Sr₂O₂F₂ (C2/m, #12) was studied in r2SCAN, where its dE_g/dP equals 5.3 meV/GPa, its calculated band-gap deformation potential dE_g/d ln V equals -0.40 eV, its calculated rate of change of the minimum vertical gap with the natural logarithm of volume equals -0.75 eV and its bulk modulus B equals 76.2 GPa.

Within r2SCAN+rVV10, ZrGaKBr₆ (P3̄1c, #163) is found to have a calculated minimum direct band gap of 2.34 eV.

Within r2SCAN, Ru₂Ti₃ (P4/mmm, #123) is found to have a Drude plasma energy ħΩ_p of 3.46 eV, a r.m.s. Fermi speed of 3.25 ×10⁵ m/s, a figure of merit ρ_0λ of 16.4 ×10⁻¹⁶ Ω m², a plasma frequency along the direction where it is lowest of 2.63 eV, a maximum plasma frequency of 3.80 eV and a best-axis ρλ of 13.6 ×10⁻¹⁶ Ω m².

Within r2SCAN, Ca₅Te₃O₁₄ (Cmce, #64) is found to have a modulus of rigidity (G) of 76.0 GPa, an elastic modulus of 190 GPa, a ν of 0.25, a density of 4.71 g/cm3, a bulk modulus B of 128 GPa and an A^U of 0.07.

In₈Ag₄Sr (I4/mmm, #139) was studied in r2SCAN, where its distance between the nearest silver and indium atoms equals 2.94 Å, its nearest-neighbour spacing d(In–In) equals 3.08 Å and its distance between the nearest strontium and indium atoms equals 3.50 Å.

Within r2SCAN, Sn₃InPt₄Y₂ (P4̄m2, #115) is found to have a formation energy from the elements of -0.84 eV/atom.

Within r2SCAN+rVV10, C₆H₁₆Cl₆HfN₂S₂ (P2₁/c, #14) is found to have a hole mass 7° off the c-axis of 5.1 m_e, a b-axis hole mass m_h,b of 17 m_e and a hole effective mass at 7 degrees from the direction perpendicular to the bc plane of 20 m_e.

CeHf3O8 (P-1) was studied in r2SCAN, where its incompressibility equals 130 GPa.

Within HSE06, CoMgLi₂Cl₆ (R3, #146) is found to have a calculated band gap of 4.42 eV.

Ca2Fe(PO4)2·2H2O (P-1) was studied in HSE06, where its calculated band gap equals 4.26 eV.

Within r2SCAN, Al₂HgMg₃Y₂Gd (Amm2, #38) is found to have a mercury 5d occupation number per atom of 9.9, a band center ε_5d − E_F of occupied Hg states of -7.81 eV, an aluminum 3p occupation number per atom of 2.9 and a band center ε_3p − E_F of occupied Al states of -1.48 eV.

C4H14CuK2N6O8 (P21/c) was studied in HSE06, where its calculated minimum direct band gap equals 4.98 eV.

Zn₃Rh₄W (P4/mmm, #123) was studied in r2SCAN (remark: metallic, and in good metals electrons carry most of the heat), where its bulk-to-shear modulus ratio equals 2.86, its longitudinal sound velocity equals 5.21 km s⁻¹, its transverse sound velocity equals 2.55 km s⁻¹, its Debye-averaged speed of sound equals 2.86 km s⁻¹, its Debye temperature (Θ_D) equals 356 K and its minimum lattice thermal conductivity equals 1.0 W/m·K.

UCuBa₂O₆ (I4/m, #87) was studied in r2SCAN shifted to the HSE06 gap, where its threshold energy for direct absorption of 1 per micrometer equals 3.28 eV, its calculated E_onset − E_g equals 0.12 eV, its threshold energy for direct absorption of 10 per micrometer equals 4.17 eV, its α at 589 nm (direct transitions only) equals 0.00 per μm and its ideal solar conversion efficiency of a 0.5 micron thick PV cell without phonon-assisted absorption equals 2.0 %.

In₅Rh₆Nb (Cmmm, #65) was studied in r2SCAN, where its ⟨ε_2^inter⟩ (800–2500 nm) equals 25.

Within r2SCAN, Zr₂Sc₃MgN₆ (C2/m, #12) is found to have a resistivity–mean free path product along the worst axis of 35.0 ×10⁻¹⁶ Ω m².

Within GW (G0W0@r2SCAN), Zn₂GeTe₄ (I4̄2m, #121) is found to have a calculated band gap of 1.36 eV.

Co4As3P (Pm) was studied in r2SCAN, where its V_zz(P) equals 4.78 ×10²¹ V/m² and its asymmetry parameter η of the P EFG tensor equals 0.72.

Within r2SCAN+rVV10, InCl₃ (C2/m, #12) is found to have a m*_DOS,h of 4.4 m_e, an effective density of states for holes at T = 300 K of 2.3e+20 cm^-3 and a valence-band separation E_v1 − E_v2 of 0.01 eV.

Within r2SCAN shifted to the HSE06 gap, Ho₂TbLi₃Se₆ (C2/m, #12) is found to have a refractive index at 589 nm normal to the ab plane of 2.54, an index of refraction for a-polarized light (589 nm) of 2.69 and a real part of the refractive index for E ∥ b at 589 nm of 2.69.

Within r2SCAN+rVV10, Au₃Ge₂Bi₂ (C2/m, #12) is found to have a CIELAB lightness L* of 86, a CIE a* of 1, a CIE 1976 b* coordinate of 5 and a C* value in CIELAB color space of 5.

Within r2SCAN, FeCr₅ (Cmmm, #65) is found to have an orbital-resolved DOS at E_F for Cr 3d (eV⁻¹ per Cr atom) of 0.076 and an orbital-resolved DOS at E_F for Fe 3d (eV⁻¹ per Fe atom) of 0.41.

NaPuSnCl6 (P-31c) was studied in HSE06, where its calculated minimum direct band gap equals 3.27 eV.

Zr2TiNb (Fm-3m) was studied in r2SCAN, where its unscreened Drude plasma frequency ħω_p equals 5.10 eV, its lowest plasmon energy equals 9.80 eV, its localized surface plasmon resonance quality factor −ε_1/ε_2 at 633 nm equals 0.16, its solar absorptivity of the opaque material equals 41 %, its visible light transmittance of a 10 nm film equals 34 % and its ⟨ε_2^inter⟩ (800–2500 nm) equals 37.

Cs6HI3Cl2 (C2/m) was studied in r2SCAN+rVV10, where its V_zz(H) equals -0.014 ×10²¹ V/m², its asymmetry parameter η of the H EFG tensor equals 0.45, its H quadrupolar coupling magnitude equals 0.0010 MHz, its highest NQR transition frequency for H equals 0.0008 MHz, its V_zz(Cl) equals -0.66 ×10²¹ V/m² and its asymmetry parameter η of the Cl EFG tensor equals 0.03.

AmFr₃Sb₂O₆ (P3̄m1, #164) was studied in r2SCAN, where its average volume per atom equals 24.0 Å³/atom.

Cs3Ba4(CO3)3F5 (P63mc) was studied in HSE06, where its calculated band gap equals 6.74 eV.

Within r2SCAN, AgMgY (P6̄2m, #189) is found to have an unscreened Drude plasma frequency ħω_p of 3.85 eV, a minimum unscreened plasma energy over polarizations of 3.31 eV, a localized surface plasmon resonance quality factor −ε_1/ε_2 at 633 nm of 0.61, a solar absorptivity of the opaque material of 34 %, a visible light transmittance of a 10 nm film of 33 % and a ⟨ε_2^inter⟩ (800–2500 nm) of 35.

PdCa₃As₂ (Pnma, #62) was studied in HSE06, where its calculated band gap equals 0.68 eV.

IrZnMg₂O₆ (R3, #146) was studied in r2SCAN, where its CBM effective mass equals 2.10 m_e.

Within r2SCAN + spin-orbit coupling, LiTl2SnBr5 (Cmc21) is found to have a spin-orbit-induced spin splitting in the valence band of 0.00 meV, a conduction band spin-splitting energy of 9 meV and a CB spin-splitting coefficient α of 0.15 eV Å.

La₄AsS₃ (Pm3̄m, #221) was studied in r2SCAN+rVV10, where its band center ε_4p − E_F of occupied As states equals -2.82 eV, its sulfur 3p occupation number per atom equals 4.5 and its band center ε_3p − E_F of occupied S states equals -4.55 eV.